DFT results

Q: What does GFN1-xTB (tight binding) give for Ge2SiC in R3m?
A: The electronic DOS in a window of about ±0.4 eV centered on the Fermi energy is 0.138 states/eV per atom.

Task: estimate the DFT (PBEsol) result for a Mg substitutional on In (Mg_In) in Sc3PtAu2In3 in P31m (1-in-9 replacement).
Answer: electronic DOS in a window of about ±0.4 eV centered on the Fermi energy 0.533 states/eV per atom

Task: estimate the MS-B86bl result for a Ta substitutional on Nb (Ta_Nb) in a sheet of NbTe3 (1-in-8 replacement).
Answer: electronic DOS in a window of about ±0.4 eV centered on the Fermi energy 0.441 states/eV per atom

Task: estimate the HISS result for an Au substitutional on Pt (Au_Pt) in Ti6PtSn in Pm-3 (1-in-4 replacement).
Answer: electronic DOS in a window of about ±0.4 eV centered on the Fermi energy 0.539 states/eV per atom

Task: estimate the DFT-LDA result for Ga substituting for Al in InAlTe3 in R3m (1 in 7).
Answer: electronic DOS in a window of about ±0.4 eV centered on the Fermi energy 0.164 states/eV per atom

Task: estimate the r²SCAN+SOC result for a neutral missing Ge atom (v_Ge) (site 1 of 3) in Ca2NbPt3Ge4 in P-4m2 (calculated in a cell of 30 atoms).
Answer: electronic DOS in a window of about ±0.4 eV centered on the Fermi energy 0.446 states/eV per atom

Task: estimate the OFR2 result for a neutral missing Sn atom (v_Sn) (site 4 of 4) in ordered SnS1.75Te0.25 in Pm (calculated in a cell of 24 atoms).
Answer: electronic DOS in a window of about ±0.4 eV centered on the Fermi energy 0.079 states/eV per atom

Task: estimate the OFR2 result for Y4CNS2 in P-3m1.
Answer: electronic DOS in a window of about ±0.4 eV centered on the Fermi energy 0.257 states/eV per atom

Q: What does r2SCAN meta-GGA give for a Li substitutional on Mg (Li_Mg) in Mg4NiCu in P4/mcc (6.25% Li substitution)?
A: The electronic DOS in a window of about ±0.4 eV centered on the Fermi energy is 0.391 states/eV per atom.

Q: What does r2SCAN meta-GGA give for a neutral Y vacancy (next to 3 As and 3 Te) in Y8SbAs3Te4 in R-3m (32-atom cell)?
A: The electronic DOS in a window of about ±0.4 eV centered on the Fermi energy is 0.308 states/eV per atom.

Task: estimate the DFT (PBEsol) result for a Cd substitutional on Ca (Cd_Ca) in CaHf3N4 in P63/mmc (1-in-6 replacement).
Answer: electronic DOS in a window of about ±0.4 eV centered on the Fermi energy 0.237 states/eV per atom

Task: estimate the EV93 result for IrCo8Ni3 in P3m1.
Answer: electronic DOS in a window of about ±0.4 eV centered on the Fermi energy 1.020 states/eV per atom, degree of spin polarisation around E_F -58.83 % and maximum atom-resolved spin moment 1.832 Bohr magnetons